Computed values

1. W(NtBu)2(NMe2)2 adsorbed on dried amorphous SiO2, with strained, exposed Si and 1.4 free OH per nm², intact molecule, surface coverage 0.34 nm^-2: rev-vdW-DF2//r²SCAN+rVV10 (remark: the same calculation in r2SCAN+rVV10 missed its lab check; one small patch, and a learned potential made the glass; the surface is metastable, as it has a lower form) energy of adsorption, negative when adsorption is favorable -2.88 eV
2. HCl adsorbed on bare Si(111), with adatoms and rest atoms (2×2), coverage 0.65 per nm², intact: RPA+rSE@PBEsol//r²SCAN+rVV10 (remark: not checked against measurements; at best metastable, as a reacted form is lower in r2SCAN+rVV10) energy of adsorption, negative when adsorption is favorable -0.25 eV
3. AlMe3 adsorbed on bare amorphous Al2O3, intact molecule, surface coverage 0.90 nm^-2: rev-vdW-DF2//r²SCAN+rVV10 (remark: not checked against measurements; one small patch, and a learned potential made the glass; counts from the monomer, though the vapour can be largely dimers; at best metastable, as a reacted form is lower in r2SCAN+rVV10) energy of adsorption, negative when adsorption is favorable -2.33 eV
4. SiMe3(NMe2) adsorbed on fluorinated monoclinic HfO2(001), with 7.6 bridging F per nm², coverage 0.95 per nm², intact: r²SCAN+rVV10 (remark: not checked against measurements; one of several forms of this termination; the surface is metastable, as it has a lower form) energy of adsorption, negative when adsorption is favorable -1.32 eV